DFT results

Task: estimate the HSE06 result for Ru_i in silicon (Si) (charge -1, spin 1/2, about D2d symmetry, nucleus: Ru with 10 Si at 2.44 to 2.73 Å, part of the defect and with the most spin) (remark: transition-metal guests' couplings missed their lab check; the orbital term is left out, and may be large).
Answer: ¹⁰¹Ru isotropic hyperfine constant 63.6 MHz and axial component b of the ¹⁰¹Ru hyperfine tensor (A∥ = A_iso + 2b) 16.2 MHz

Q: What does HSE06 give for Ru_Zn in zinc oxide (ZnO) (charge +1, spin 5/2, about C3v symmetry, nucleus: Ru with 4 O at 2.04 to 2.05 Å, part of the defect and with the most spin) (remark: transition-metal guests' couplings missed their lab check; the orbital term is left out, and may be large)?
A: The ¹⁰¹Ru isotropic hyperfine constant is 84.4 MHz and the axial component b of the ¹⁰¹Ru hyperfine tensor (A∥ = A_iso + 2b) is -0.03 MHz.

Q: What does PBEsol on HSE06 geometries give for Ru_Hf in m-hafnium oxide (charge +2, spin 1, about C1 symmetry, nucleus: Ru with 7 O at 1.85 to 2.13 Å, part of the defect and with the most spin) (remark: transition-metal guests' couplings missed their lab check; the orbital term is left out, and may be large)?
A: The ¹⁰¹Ru isotropic hyperfine constant is 40.6 MHz and the axial component b of the ¹⁰¹Ru hyperfine tensor (A∥ = A_iso + 2b) is -8.14 MHz.